With PBEsol, we obtain for Mg2SnGeP4 (I-4) a formation energy per atom of -0.3 eV per atom.
Calculations on Ag2 Fe1 Sc6 (No. 38) (-0.8% biaxial strain in the (010) plane) with LDA yield a density of states N(E) averaged over approximately EF ± 0.2 eV of 1.466 states/eV per atom.
With WC, we obtain for Al1 Fe1 Ga1 (No. 107) a C44 of 147.2 GPa, a Poisson's ratio (Hill) of 0.248, an isotropic aggregate VP of 6.564 km s⁻¹, a S-wave velocity of the polycrystalline material of 3.797 km s⁻¹ and a ΘD (elastic) of 537.5 K.
With LDA, we obtain for Ge1 La1 Pt2 Sb1 (No. 129) (remark: doubtful: it includes the strain energy of another functional's geometry) a formation energy per atom of -0.9 eV per atom.